Ba5AgZn4 [#123], (110)-oriented surface, 8.5 Å thick film | LDA | average DOS within approximately ±0.2 eV of the Fermi level: 0.801 states/eV per atom
ZnGa4As4S [R3m], (11-20) surface, 7.9 Å film | optB86b-vdW | theoretical electronic band gap: 1.20 eV
V5Ru6Zn [#65], (010)-oriented surface, 6.3 Å thick film | r²SCAN+SOC | surface energy σ: 2.94 J/m2
D022 NbAl3 [#139] | r²SCAN+SOC | average DOS within approximately ±0.4 eV of the Fermi level: 0.157 states/eV per atom
SnTiO3 [P-1], V substituting for Ti, 1 in 6 | rVV10 (remark: doubtful: it relaxed to a cell whose proportions differ from the given one's by over 8%) | M_tot per cell: 1 Bohr magnetons | largest local spin magnetic moment μ_spin: 0.750 Bohr magnetons
MgCoNi2N [P4/mmm] | PBEsol+SOC | magnetic moment per atom: 0.28 Bohr magnetons per atom
FeCr2O4 [#63] | r²SCAN+rVV10 | largest local spin magnetic moment μ_spin: 3.504 Bohr magnetons
CaLaPt4In2 [#187], (11-20)-oriented surface, 11.5 Å thick film | r²SCAN | average DOS within approximately ±0.2 eV of the Fermi level: 0.389 states/eV per atom
Ni7AgB4 [#74], middle pair | r²SCAN | shortest Ag···Ag pair distance d_min: 3.757 Å
Mn3Ir [#221], (111)-oriented surface, 6.2 Å thick film | rev-vdW-DF2 (remark: doubtful: the cells may be in different spin or electronic states, so their differences needn't come from the stated change) | largest local spin magnetic moment μ_spin: 1.703 Bohr magnetons
Sc2HfCu, (110)-oriented slab, thickness t ≈ 9 Å (ordered-cell indices), Mn substitution at the outermost Cu sites | HSE06 | magnetic moment per atom: 0.39 Bohr magnetons per atom
InAlPAs [Pmn21], (100) surface, 8.2 Å film | HSE06@PBE | theoretical direct gap E_g,dir: 2.103 eV
Hf4TiSSe9 [#8], 2D form, 1-layer | r²SCAN+rVV10 (remark: doubtful: differences from other cells or methods may come from unequal k-meshes, smearings or other settings) | cleavage energy: 0.31 J/m2
Ga2AlB2As5 [R3m], neutral As vacancy (next to 3 Al and 1 Ga), 30-atom cell, from the pure elements | MACE-MPA-0 (machine-learned potential) | formation energy E_f: 1.89 eV
Co2NiAl5 [#166] | PBEsol+DMFT | largest screened d-shell local moment in the paramagnetic phase: 0.780 Bohr magnetons | largest instantaneous d-shell magnetic moment: 1.571 Bohr magnetons
Sc5AsTe5 [#12], (100)-oriented surface, 6.0 Å thick film | PET-OMat-S (machine-learned potential) | surface energy σ: 0.89 J/m2